Simulation summary

According to r²SCAN+rVV10//rev-vdW-DF2, the Br-transfer step from adsorbed Al(CH$_{3}$)$_{2}$Br to the Mo(321) surface, Al(CH$_{3}$)$_{2}$Br* → Al(CH$_{3}$)$_{2}$* + Br* (remark: the same calculation in rev-vdW-DF2 missed its lab check; the barrier may be too low, as DFT didn't follow the whole path) has an activation barrier relative to the adsorbed reactant of 0.19 eV and an apparent activation energy relative to the gas-phase reactant of -3.10 eV.
According to HSE06-D3(BJ)//r²SCAN+rVV10, SiH4 adsorbed on a-Al$_{2}$O$_{3}$ with a surface OH coverage of 7.2 per nm² (1.11 nm² cell) (remark: not checked against measurements; includes a surface proton's move; one patch of a glass that a learned potential made; the slab has a lower form) has an E$_{ads}$ of the molecule (negative = bound) of -0.53 eV.
According to LAK on r²SCAN geometries, an In atom (bonded to 5 O; 3.84 Å from the defect) at interstitial H (charge -1; as H on metal; nearest metals Zn at 1.6 Å, Zn at 2.0 Å, Ga at 2.5 Å, In at 3.2 Å and In at 3.2 Å) in amorphous In-Ga-Zn oxide (In:Ga:Zn = 4:2:3) (remark: such values missed their lab check, which had only other elements; a learned potential made the glass; usually not the lowest form at this charge; the sign means little, as η is near 1) has a ¹¹⁵In quadrupole coupling C_Q (eQV_zz/h) of 88 MHz.
At the RPBE at r²SCAN's lattice level, substitutional N next to substitutional Au (N$_\text{Si}$–Au$_\text{Si}$) in diamond cubic Si in Fd$\bar{3}$m (charge 0, C3v symmetry) (remark: the ground state's spin is unsure; another spin is lower in r2SCAN) shows a mean N–Si distance over 3 neighbors of the defect N atom in a 64-site cell with one k-point of 1.870 Å.
According to DFT (r2SCAN), an O atom (bonded to 1 In, 1 Ga and 1 Zn; 2.81 Å from the defect) at an O vacancy (charge 0; the missing O was bonded to 1 In, 1 Ga and 2 Zn; nearest metals Zn at 1.8 Å, Ga at 2.1 Å, In at 2.5 Å, Zn at 2.6 Å and Zn at 2.9 Å) in amorphous mixed oxide of indium, gallium and zinc in the atomic proportions 1:1:2 (remark: such values missed their lab check; a learned potential made the glass) has a C_Q(¹⁷O) of 4.24 MHz and an electric field gradient asymmetry parameter of 0.38.
According to LAK + Landauer transport, the Σ9 (552)/(-1-12)[1-10] asymmetric tilt grain boundary in CsCl-type RhAl (remark: the same calculation in r2SCAN missed its lab check on pure metals' clean boundaries) has a specific resistance (resistance × area) of 4.19 fΩ m², a R̄ (incident from (552) grain) of 62.6 %, a R̄ (incident from ($\bar{1}$$\bar{1}$2) grain) of 63.6 % and an areal Landauer conductance of 0.1507 ×10¹⁵ S/m².
According to PBEsol (partly with r²SCAN force constants) + T-matrix and Boltzmann transport, Si on In's site in ZnInGaO4 in R3m (ordered model, charge +1, no free-carrier scattering, 1e20 defects/cm³, averaged over directions) (remark: the same calculation in r2SCAN missed its lab check on dopants that give free carriers; the defect's scattering is probably a little low; the real, disordered material conducts heat much less well) has a lattice thermal conductivity (LTC) at T = 200 K of 33.8 W/m-K, a lattice thermal conductivity (LTC) at T = 400 K of 14.8 W/m-K and a lattice thermal conductivity (LTC) at T = 600 K of 9.43 W/m-K.
According to rev-vdW-DF2, the reaction CHCHCH* + O* → CHCHC* + OH* on Rh(211) (remark: this method missed its lab check) has an activation energy relative to the separately adsorbed reactants of 1.06 eV.